At the GGA-PBE level, the (11-20) surface of ZrTaCN in #156 (4.7 Å thick film) shows an electronic DOS in a window of about ±0.2 eV centered on the Fermi energy of 0.710 states/eV per atom.
At the B3LYP level, As-site Sn (site 1 of 4) in Al$_{8}$As$_{7}$Sb in #5 (3.57% Sn doping) shows a calculated largest eigenvalue gap in the neighborhood of the Fermi level of 1.238 eV, a calculated energy gap between occupied and unoccupied states of 0.989 eV, a total spin moment m$_{s}$ of the cell of 1 μ_B and a largest local spin magnetic moment μ$_{spin}$ of 0.196 μ_B.
According to GGA-PBE, a (110) film of Co (about 8 Å thick, with Ni for the outermost Co) has a work function of 4.46 eV.
At the GGA-PBE level, YGaAl2O6 in R3 shows an electron band mass of 0.38 m0.
According to GGA-PBE, a sheet of MoW2S3Te3 has an average in-plane Young's modulus of the sheet of 106.9 N/m.
According to vdW-DF-C09, the (100) surface of MgMnGe in P4/nmm (7.8 Å film) (remark: doubtful: it includes the strain energy of another functional's geometry) has a surface energy per unit area of 1.69 J/m^2.
According to GGA-PBEsol, Pb substituting for As in NbSiAs in P4/nmm (1 in 8) has a substitution energy of 1.92 eV.
According to r2SCAN meta-GGA, BaSrZrTiO6 in F-43m (remark: doubtful: the cell and its end members may not have kept one structure) has a Ba$_{2}$ZrTiO$_{6}$–Sr$_{2}$ZrTiO$_{6}$ mixing energy (Fm-3m endmembers as reference) of 4.893 meV per atom.
According to HSE06 hybrid DFT, a sheet of Al$_{2}$PN has an ionisation energy of 5.10 eV.
At the GGA-PBEsol level, a neutral Cu interstitial in β-K2CO3 in C2/c (36-atom cell) shows a calculated largest eigenvalue gap in the neighborhood of the Fermi level of 1.617 eV and a calculated energy gap between occupied and unoccupied states of 0.490 eV.
At the HSE06@PBE level, the (10-11) surface of lithium zirconium nitride (Li$_{2}$ZrN$_{2}$) in #164 (5.0 Å thick film) shows an electron affinity χ of 1.12 eV.
According to r2SCAN meta-GGA, O-site F (site 3 of 4) in Mg$_{6}$CdZnO$_{8}$ in #10 (12.5% F doping) has a cell parameter a of 5.286 Å, a lattice parameter b of 3.040 Å, a lattice parameter c of 10.54 Å and a relative variation of the volume per atom of 6.308 %.
At the GGA-PBE level, a (100) film of zirconia (ZrO$_{2}$) (thickness ≈ 9 Å) shows an ionisation energy of 5.08 eV.
According to GGA-PBEsol, zinc sulfide (ZnS) in #136 has a cell parameter a of 6.514 Å and a lattice parameter c of 3.809 Å.
According to PET-OMat-S (machine-learned potential), HfTiSiGe in #47 has a Ti$_{2}$SiGe–Hf$_{2}$SiGe mixing energy (Pmmm endmembers as reference) of 30.61 meV per atom.
According to WC, Au-site Co in LiAuO$_{2}$ in #15 (25% Co doping) has a total spin moment m$_{s}$ of the cell of 2 μ_B and a largest local spin magnetic moment μ$_{spin}$ of 1.556 μ_B.
At the GGA-PBE level, the (10-10) surface of Sc2AlN3 in P-3m1 (5.4 Å film) shows an average nearest-neighbor distance ⟨d$_{NN}$⟩ of 1.944 Å, a z$_{max}$ − z$_{min}$ of the slab's atomic positions of 4.745 Å and a shortest interatomic distance of 1.818 Å.
At the PBE+D3(BJ) level, Mg$_{4}$Cd$_{2}$SSe$_{2}$Te$_{3}$ in #8 shows a Cd$_{6}$SSe$_{2}$Te$_{3}$–Mg$_{6}$SSe$_{2}$Te$_{3}$ mixing energy (Cm endmembers as reference) of 10.58 meV per atom.
According to HSE06 hybrid DFT, Ta$_{2}$MoWO$_{11}$ in #160 has a calculated bandgap energy of 4.10 eV.
At the GGA-PBEsol level, the (100) surface of LiIr$_{3}$ in #44 (5.3 Å thick film) shows a surface energy per unit area of 2.96 J/m^2.
At the r2SCAN meta-GGA level, the (0001) surface of α-quartz-type beryllium fluoride (8.8 Å thick film) shows a z$_{max}$ − z$_{min}$ of the slab's atomic positions of 7.777 Å.
At the GGA-PBE level, the (100) surface of orthorhombic OsB2 in Pmmn (8.6 Å film) shows a work function of 5.08 eV.
At the GGA-PBE level, Sn-site Bi (site 2 of 2) in Sn$_{2}$Si$_{3}$Ge$_{5}$ in #8 (on 1 of 6 sublattice sites) shows a cell parameter a of 7.200 Å, a lattice parameter b of 4.150 Å, a lattice parameter c of 17.17 Å, a mean dopant-site bond length (CN = 4) of 2.744 Å and a relative variation of the volume per atom of 1.385 %.
At the GGA-PBEsol level, the (11-20) surface of RuCo in #166 (3.9 Å thick film) (remark: not the ground state; doubtful) shows a total magnetic moment per atom of 0.74 μ_B/atom.
At the r²SCAN+rVV10 level, the (100) surface of Pt$_{2}$GeSi in #51 (4.9 Å thick film) shows an electronic DOS in a window of about ±0.2 eV centered on the Fermi energy of 0.149 states/eV per atom.
At the GGA-PBE level, TiAl$_{4}$ in #71 shows a volume of 16.4 Å^3/atom.
At the AM05 level, the (100) surface of PtCu$_{5}$ in #12 (5.2 Å thick film) shows a work function of 4.36 eV.
At the GGA-PBE level, YTaO4 in C2/m shows an incompressibility of 147 GPa.
According to GGA-PBEsol, Ti-site Hf (8-fold site) in Ti$_{5}$Ge$_{3}$ in #193 (on 1 of 20 sublattice sites) has an electronic DOS in a window of about ±0.4 eV centered on the Fermi energy of 0.730 states/eV per atom.
At the r²SCAN+D3(BJ) level, the (100) surface of HZO (HfZrO$_{4}$) in #59 (3.6 Å thick film) shows an ionisation energy of 6.41 eV.
According to GGA-PBEsol, the (010) surface of TaNb$_{2}$P$_{3}$ in #9 (14.1 Å thick film) has a surface energy per unit area of 2.62 J/m^2.
According to r²SCAN+D3(BJ), a neutral Te-on-Se antisite defect in Ga$_{4}$Te$_{3}$Se in #156 (32 atoms per supercell, pure elements as reference) has an E$_{form}$ of 0.35 eV.